Computed values

4H-SiC, P_Si–Hᵢ pair, at a hexagonal (h) Si lattice site, total spin moment 1 μB in the +1 charge state and 0 μB in the 0 charge state, a metastable rather than ground state in the 0 charge state; r²SCAN (remark: one charge is never the lowest (negative U); such energies were too low in their lab check); photon energy of vertical emission on electron capture at charge +1, if radiative 1.01 eV; vertical absorption energy for exciting an electron from the defect at charge 0 to the conduction band 2.08 eV; vertical emission energy for radiative capture of a hole by the defect in charge state 0 0.53 eV; E_abs for hole photoemission to the valence band from q = +1 (vertical) 1.59 eV
dried amorphous SiO2, with strained, exposed Si and 1.4 free OH per nm², surface Si atom (bonded to 4 O, and to O of the adsorbate; 1.5 Å below the adsorbate-free surface's top heavy atom) beside intact adsorbed MeSO3H, coverage 0.69 per nm²; HSE06 ΔSCF on r2SCAN+rVV10 geometries (remark: its lab check passed, but had no case like this; one small patch, and a learned potential made the glass; the surface is metastable, as it has a lower form; at best metastable, as a reacted form is lower); Si 2p3/2 core-level binding energy (CLBE, from the surface's pre-adsorption vacuum level, aligned to one measured peak) 109.60 eV; Si 2p3/2 chemical shift referenced to the substrate's own Si 2p3/2 line 0.75 eV
EtCpH on Mo(110), EtCpH: 1-ethylcyclopentadiene; detailed balance with unit sticking on optB88-vdW//rev-vdW-DF2 (remark: the same calculation in rev-vdW-DF2 missed its lab check on binding energies); log10 of the rate constant for desorption in s⁻¹ at 200 °C -7.6; log10 of the rate constant for desorption in s⁻¹ at 300 °C -3.0; log10 of the rate constant for desorption in s⁻¹ at 400 °C 0.3
the reaction Ru(Me-amd)(CO)2* → Ru(Me-amd)(CO)* + CO* on Al-terminated RuAl(100), Me-amd: N,N'-dimethylacetamidinate; harmonic transition-state theory on r2SCAN+rVV10//rev-vdW-DF2 (remark: the same calculation in rev-vdW-DF2 missed its lab check on barriers; the saddle has no imaginary mode on a rigid slab; the barrier may be too low, as DFT didn't follow the whole path); log₁₀ of the forward rate constant kf (s⁻¹) at 200 °C -5.6; log₁₀ of the forward rate constant kf (s⁻¹) at 300 °C -2.3; log₁₀ of the forward rate constant kf (s⁻¹) at 400 °C 0.0; log₁₀(k_−1/s⁻¹), reverse step, per site with θ = 1 for each reacting adsorbate, T = 300 °C 4.9
low-density a-InGaZnO₄ model with ρ = 4.75 g·cm⁻³, O atom (of a hydroxyl; neighbours Ga at 1.92 Å (which has 4 O), In at 2.21 Å (5 O); H at 0.992 Å; 0.99 Å from the defect) at interstitial H (charge -1; as a hydroxyl; nearest metals Ga at 2.5 Å, Zn at 2.7 Å, In at 2.8 Å, In at 3.1 Å and In at 3.1 Å); HSE06 on r2SCAN geometries (remark: such values missed their lab check; a learned potential made the glass; metals trap two of the electrons, and in HSE06 such forms are almost never as stable as charge +1; includes a lasting rearrangement of the glass); nuclear quadrupole coupling constant C_Q of ¹⁷O 6.58 MHz; quadrupole asymmetry parameter η 0.61
monoclinic HfO₂ (P2₁/c, monoclinic), Hᵢ–Nᵢ pair, charge -1, spin 1/2, about C1 symmetry, nucleus: Hf with 7 O at 2.05 to 2.33 Å and 1 N at 2.28 Å, 2.28 Å from the atom with the most spin; HSE06 (remark: this charge is never the stable one; the isotropic part lacks core polarization); ¹⁷⁷Hf principal hyperfine coupling constant (smallest in magnitude) -15.1 MHz; ¹⁷⁷Hf HFC principal value Aii (second largest in magnitude) -21.2 MHz; principal component of A(¹⁷⁷Hf) with the largest absolute value -21.5 MHz
t-Hf₀.₅Zr₀.₅O₂:Sr (P42/nmc) with 6.25% Sr on the cation sublattice and 3.12% charge-compensating V_O on the O sublattice, lattice-matched to the polar phase's (001) plane under -2% biaxial strain, own minimum-energy orientation, cation disorder from a single Hf₁₅Zr₁₅Sr₂O₆₂ SQS; r²SCAN (remark: not checked against measurements; the tetragonal cell is distorted, and is tetragonal only on average); smallest of the three pseudocubic lattice parameters 4.957 Å; intermediate pseudocubic lattice constant 5.184 Å; largest pseudocubic lattice parameter 5.233 Å
Ru(10-11) slab with a CHC adsorbate layer, periodic surface cell of 0.93 square nanometres; optB88-vdW//rev-vdW-DF2; average formation energy per adsorbate with respect to CH₄ and H₂ gases, 1.1 adsorbates/nm² 1.66 eV; average formation energy per adsorbate with respect to CH₄ and H₂ gases, 2.2 adsorbates/nm² 1.63 eV; average formation energy per adsorbate with respect to CH₄ and H₂ gases, 3.2 adsorbates/nm² 1.65 eV; average formation energy per adsorbate with respect to CH₄ and H₂ gases, 4.3 adsorbates/nm² 1.77 eV; average formation energy per adsorbate with respect to CH₄ and H₂ gases, 5.4 adsorbates/nm² 1.88 eV; average formation energy per adsorbate with respect to CH₄ and H₂ gases, 6.5 adsorbates/nm² 2.00 eV